Computed values

With r²SCAN, we obtain for CoAl (cobalt monoaluminide) (space group Pm-3m, cubic) (in tension along [211], other stresses relaxed) (remark: run without spin, though a magnetic state lies lower at the highest stress) a minimum eigenvalue of the acoustic tensor at 15% tensile strain of 22.3 GPa.

Calculations on InAs (space group F-43m) (in shear on (111) along [-1-12], other stresses relaxed) with r²SCAN yield a lowest Christoffel eigenvalue ρv² over all propagation directions at 28% shear strain of 0.9 GPa.

Calculations on CdSe (cadmium(II) selenide) (space group P6<sub>3</sub>mc, hexagonal) (wurtzite structure, in shear on (10-10) along [-12-10], other stresses relaxed) with r²SCAN yield a lowest Christoffel eigenvalue ρv² over all propagation directions at 24.5% shear strain of 3.1 GPa.

Calculations on Co (space group P63/mmc) (in tension along [10-11], other stresses relaxed) with GGA-PBEsol yield a minimum eigenvalue of the acoustic tensor at 7.5% tensile strain of 11.8 GPa.

With r²SCAN, we obtain for AlAs (space group F-43m) (in biaxial tension in (100), equal strains in the plane, free along its normal) a smallest elastic wave modulus when biaxially strained by 20% of 7.4 GPa.

With r²SCAN, we obtain for Rh<sub>2</sub>Si (space group Pnma, orthorhombic) (Co2Si-type structure, axes b < a < c, in tension along [001], other stresses relaxed) a minimum eigenvalue of the acoustic tensor at 10% tensile strain of 14.8 GPa.

With r²SCAN, we obtain for GaSb (space group F-43m) (in shear on (111) along [1-10], other stresses relaxed) a lowest Christoffel eigenvalue ρv² over all propagation directions at 24.5% shear strain of 3.0 GPa.

With r²SCAN, we obtain for ScN (scandium(III) nitride) (space group Fm-3m, cubic) (in shear on (111) along [11-2], other stresses relaxed) (remark: past the first instability in r2SCAN) a lowest Christoffel eigenvalue ρv² over all propagation directions at 10.5% shear strain of 96.8 GPa, a lowest Christoffel eigenvalue ρv² over all propagation directions at 14% shear strain of 77.2 GPa, a lowest Christoffel eigenvalue ρv² over all propagation directions at 21% shear strain of 40.2 GPa and a lowest Christoffel eigenvalue ρv² over all propagation directions at 35% shear strain of -16.3 GPa.

With r²SCAN, we obtain for BaZrO<sub>3</sub> (barium zirconium oxide) (space group Pm-3m, cubic) (cubic perovskite structure, in tension along [100], other stresses relaxed) a minimum eigenvalue of the acoustic tensor at 2.5% tensile strain of 86.4 GPa.

Calculations on BAs (space group F-43m) (under a constant hydrostatic pressure of 4 GPa, in tension along [111], other stresses relaxed, stress and strain counted from the hydrostatic state) with r²SCAN yield a minimum eigenvalue of the acoustic tensor at 15% tensile strain of 27.4 GPa.

Calculations on VSi<sub>2</sub> (vanadium disilicide) (space group P6<sub>2</sub>22, hexagonal) (C40 structure, in tension along [2-1-10], other stresses relaxed) with r²SCAN (remark: run without spin, though a magnetic state lies lower at the highest stress) yield a minimum eigenvalue of the acoustic tensor at 15% tensile strain of 39.7 GPa.